RPBE predicts that Cu diffusion along the Σ7 (21-30)[0001] symmetric tilt grain boundary in hcp Ru (remark: the same calculation in r2SCAN missed its lab check) has a Q = E_f + Em along [0001] (E_f = 0 if no defect must form) of 2.09 eV and a Q = E_f + Em along [45̄10] (E_f = 0 if no defect must form) of 3.05 eV.
RPBE predicts that Ca lattice diffusion in face-centred cubic Rh (remark: the same calculation in r2SCAN missed its lab check) has an overall diffusion activation energy (migration plus any defect formation) of 2.91 eV.
r²SCAN gives Zn diffusion along the coincidence interface of Cu(111) with β-Si₃N₄(0001) (matched at 9:1 surface cells, rotated by 0°, Si3N4 strained by -0.3% and -0.3%) (remark: this method missed its lab check; an idealized interface) a Q = E_f + Em along [1̄01] (E_f = 0 if no defect must form) of 1.65 eV and a Q = E_f + Em along [12̄1] (E_f = 0 if no defect must form) of 1.65 eV.
PBEsol gives Ag diffusion along the Σ17 (410)[001] symmetric tilt grain boundary in fcc Cu (remark: the same calculation in r2SCAN missed its lab check) a Q = E_f + Em along [14̄0] (E_f = 0 if no defect must form) of 2.18 eV.
RPBE predicts that migration of germanium in the plane of the coincidence interface between Cu(111) and the Ti-terminated (111) face of TiN (matched at 4:3 surface cells, rotated by 30°, TiN strained by -2.4% and -2.4%) (remark: the same calculation in r2SCAN missed its lab check; an idealized interface) has a Q = E_f + Em along [1̄01] (E_f = 0 if no defect must form) of 1.07 eV and a Q = E_f + Em along [12̄1] (E_f = 0 if no defect must form) of 1.07 eV.
RPBE predicts that interphase-boundary diffusion of Be along coincidence-matched Rh(111)/Al-terminated α-Al₂O₃(0001) (matched at 3:1 surface cells, rotated by 30°, Al2O3 strained by -2.2% and -2.2%) (remark: the same calculation in r2SCAN missed its lab check; an idealized interface; the cell's two interfaces act on each other across the thin layer) has a Q = E_f + Em along [1̄01] (E_f = 0 if no defect must form) of 1.43 eV, a Q = E_f + Em along [12̄1] (E_f = 0 if no defect must form) of 1.43 eV, an activation energy in the easiest direction minus the bulk value of -1.35 eV and an activation energy in the easiest direction minus the bulk value, plus the segregation energy of -3.14 eV.
RPBE gives N diffusion along the coincidence interface of Mo(110) with N-terminated WC-type TaN(0001) (matched at 15:14 surface cells, rotated by 0.4°, TaN strained by 1.4% and -0.7%) (remark: the same calculation in r2SCAN missed its lab check; an idealized interface) a Q = E_f + Em along [1̄11] (E_f = 0 if no defect must form) of 2.17 eV, a Q = E_f + Em along [11̄2] (E_f = 0 if no defect must form) of 2.17 eV, an activation energy in the easiest direction minus the bulk value of 1.49 eV and an activation energy in the easiest direction minus the bulk value, plus the segregation energy of -0.44 eV.
r²SCAN predicts that B diffusion along the Σ13 (431)[1̄11] STGB in bcc W (remark: this method missed its lab check) has a Q = E_f + Em along [1̄11] (E_f = 0 if no defect must form) of 0.95 eV, a Q = E_f + Em along [25̄7] (E_f = 0 if no defect must form) of 3.20 eV, an activation energy in the easiest direction minus the bulk value of -0.75 eV and an activation energy in the easiest direction minus the bulk value, plus the segregation energy of -4.06 eV.
RPBE gives Sn lattice diffusion in face-centred cubic Ir (remark: the same calculation in r2SCAN missed its lab check) an overall diffusion activation energy (migration plus any defect formation) of 3.62 eV.